orthorhombic CsAgUTe₃(0 1 0) [Cmcm, #63], a half layer of Cs termination above 2 Te by r²SCAN+rVV10 -> average surface stress (fxx + fyy)/2 (positive in tension) 0.0 N/m
triclinic Te₃SeO₈ [P1̄, #2], Cl(O), most favourable growth environment for this defect, position 2i, (x, y, z) = (0.32, 0.36, 0.07) by r²SCAN+rVV10 with HSE06 band edges (remark: further charges may be stable) -> midgap formation energy 1.65 eV
tetragonal AgCuHgSiSe₄(1 0 3) [I4̄, #82], Ag termination above Se, from the bulk band edges by DFT (r2SCAN) -> ionization potential 5.28 eV
BiCuOSe [P4/nmm], N on O's site, in the growth that favours it most by r²SCAN with HSE06 band edges -> midgap formation energy 1.87 eV
monoclinic Ag₂Ga₂SeS₃ [C2, #5], N(S), 2b lattice site, (x, y, z) = (0, 0.27, 0.5), growth limit where this defect forms most easily by r²SCAN with HSE06 band edges (remark: further charges may be stable) -> midgap formation energy 2.41 eV
triclinic UTe₄Br₅(0 1 1) [P1̄, #2], Te termination above Te, Te (out of Te₂Br), Te, Te, TeBr (out of Te₂Br), TeBr, Te and 2 Br by r²SCAN+rVV10 -> local magnetic moment of the topmost U atoms 1.94 μB
GeVO4 [I41md], (110) surface, ending in 2 O over GeV by r²SCAN+U -> change in distance of the outermost O atoms from the slab midplane on relaxation 0.09 Å
CuAu-I-type MnPd, single barium impurity atom by DFT (r2SCAN) (remark: it replaces Mn) -> enthalpy of dissolution per solute atom at saturation 3.73 eV, volume change of the host lattice 23.7 Å³ per solute atom
tetragonal Li₄UO₅ [I4/m, #87], S(O), Wyck. 8h, x/a = 0.09, y/b = 0.71, z/c = 0 by r²SCAN with HSE06 band edges -> number of unpaired electrons in the +3 charge state 1, number of unpaired electrons in the +2 charge state 0.00, number of unpaired electrons in the +1 charge state 1, number of unpaired electrons in the 0 charge state 0.00
Pd5ZnP [P4/mmm], (101) surface, ending in Pd over Pd and ZnP by DFT (r2SCAN) -> work function φ 4.56 eV
hexagonal LiEu₄(CN₂)₃I₃(101̄0) [P6₃/mmc, #194], I termination above 2 Eu by DFT (r2SCAN) -> work function φ 2.03 eV
orthorhombic scandium monosilicide(0 0 1) [Pnma, #62], Sc termination above Si by DFT (r2SCAN) -> specific surface energy 1.53 J m-2
Mo2B3 [Cmcm], (131) surface, ending in B over MoB, B and Mo by DFT (r2SCAN) -> specific surface energy 1.72 J m-2
monoclinic La₃Ga₄Al₂(2 0 1̄) [C2/m, #12], Ga termination above La by DFT (r2SCAN) -> average surface stress (fxx + fyy)/2 (positive in tension) 1.0 N/m
BaPt2Sn2 [P21/m], (001) surface, ending in Ba over Sn by DFT (r2SCAN) -> work function φ 1.79 eV
monoclinic zirconia [P2₁/c, #14], Ca(Zr)-Sr(Zr) associate by hybrid DFT (HSE06) (remark: the host may rearrange around Ca_Zr–Sr_Zr(+1); a lower state of Ca_Zr–Sr_Zr(+1) may be missing; the host may rearrange around Ca_Zr(0); the host may rearrange around Sr_Zr(0)) -> Eb (positive = bound) for (Ca(Zr)-Sr(Zr))⁺ from Ca(Zr)⁰ + Sr(Zr)⁰ + h⁺ 1.95 eV
monoclinic Sr₂TaN₃ [C2/c, #15], W(Ta) by hybrid DFT (HSE06) -> (0/+) level relative to the valence band maximum 2.83 eV, (0/+) level's depth below the conduction band minimum 0.69 eV, (−/0) level relative to the valence band maximum 3.07 eV, (−/0) level's depth below the conduction band minimum 0.44 eV
monoclinic ZrCu(1 1 0) [Cm, #8], Cu termination above Zr and Zr by DFT (r2SCAN) -> work function φ 3.95 eV
Fe(TeO3)F [P21/c], (011) surface, ending in F over F and TeO, from the bulk band edges by hybrid DFT (HSE06) -> ionization potential 8.77 eV
orthorhombic germanium disulfide [Fdd2, #43], Cl(S), 16b lattice site, (x, y, z) = (0.09, 0.27, 0.41), growth limit where this defect forms most easily by r²SCAN+rVV10 with HSE06 band edges -> midgap formation energy 0.94 eV
BaLa2ZnO5 [I4/mcm], Li on Zn's site by DD-RSH-CAM -> (−/+) level relative to the valence band maximum 1.59 eV, (−/+) level's depth below the conduction band minimum 4.19 eV
cubic ordered Sr₀.₂₅Ca₀.₇₅O [Pm3̄m, #221], Caᵢ, growth conditions most conducive to defect formation by r²SCAN with HSE06 band edges (remark: further charges may be stable) -> midgap formation energy 3.48 eV
orthorhombic Pt₃V₂S₈(1 1 0) [Pbam, #55], Pt termination above S, S and V by DFT (r2SCAN) -> onset of empty surface states below the bulk CB edge 0.19 eV, average surface stress (fxx + fyy)/2 (positive in tension) 0.1 N/m
monoclinic CrV₂Te₆ [C2/m, #12] by r²SCAN+rVV10 -> magnetic moment on the chromium atom 2.97 μB, magnetic moment on the vanadium atom 1.60 μB
hexagonal Y₃PdPt₂In₃(112̄1) [P6̄2m, #189], PdIn termination above Y by DFT (r2SCAN) -> work function φ 4.03 eV
trigonal ordered ZnSe₀.₅S₀.₅ [P3m1, #156] by DFT (r2SCAN) -> formation energy -0.90 eV per atom
bixbyite indium oxide, C(O)-Zr(In) associate by DFT (r2SCAN) (remark: C_O–Zr_In(+2) has rearranged away from the named sites) -> metastable (2+/3+) level relative to the valence band maximum 1.20 eV, metastable (+/2+) level relative to the valence band maximum 1.76 eV
Mg2SnSiAs4 [I-4], (001) surface, ending in half a plane of As over MgSn, from the bulk band edges by hybrid DFT (HSE06) -> E_vac − E_CBM 3.73 eV
Ag2MgGeS4 [I-4], N on S's site, in the growth that favours it most by r²SCAN with HSE06 band edges -> midgap formation energy 2.90 eV
Zr3Ti2Ga3 [P63/mcm], dilute S solute by DFT (r2SCAN) (remark: it replaces Ga; with a chemical potential of -1.44 eV for the replaced atom) -> impurity solution energy relative to its pure element -3.53 eV
rhombohedral ScRhF₆ [R3̄, #148], Rhᵢ, growth conditions most conducive to defect formation by r²SCAN with HSE06 band edges -> midgap formation energy 3.34 eV
Cu3Mo2O9 [P-1], (010) surface, ending in O over O and Mo by DFT (r2SCAN) -> local magnetic moment of the topmost Cu atoms 0.53 μB